{"formula": "Mo", "sg": "Im-3m", "case": "cleavage through a sheet of Au on Mo sites in the (100) plane, 2.52 Au per nm² or 1 per 4 primitive cells of the plane, neutral cell, cut between atomic planes 1.58 Å apart", "xc": "r2SCAN+rVV10 on r2SCAN geometries", "remark": "the same calculation in r2SCAN missed its lab check; r2SCAN probably overstates the clean faces' magnetism", "change in the relaxed work of separation per Au atom (its segregation energy from the crystal to the new surface, negative if it embrittles) [eV]": -2.74, "relative change in the relaxed work of separation (from the pure crystal's) [%]": -14.8}